First-principles data

Al3GaGe2O10 in Cm by TM (remark: doubtful: it includes the strain energy of another functional's geometry) -> energy of mixing from Ga2GeO5 and Al2GeO5 in the Cmcm structure 5.879 meV/atom